Calculated properties

β-Si3N4(0001) with 6.0 NH2 and 6.0 NH per nm², C atom (in C6H18N3Ti; bonded to 3 H and N; one of 6 alike) of the adsorbed product of the step N-H* + Ti(NMe2)4 → N-Ti(NMe2)3* + HNMe2, coverage 0.67 per nm² by r²SCAN+rVV10 (remark: the product may have lower forms) → shortest C–H bond length 1.09 angstrom, longest C–H bond length 1.10 angstrom, C–N bond length 1.45 angstrom, perpendicular height above the outermost heavy atom of the adsorbate-free substrate 3.2 angstrom
corundum (aluminium oxide), Mn on the Al site, defect charge -1, spin magnetic moment 5 μB by PBEsol → radial distance R of the 3 nearest O atoms from Mn 1.97 angstrom, Mn–O stretching force constant for the 3 nearest O neighbors 8.5 eV/Å², interatomic distance r between Mn and its 4th–6th closest O atoms 2.22 angstrom, k_stretch(Mn–O) for the 4th–6th nearest O 1.8 eV/Å²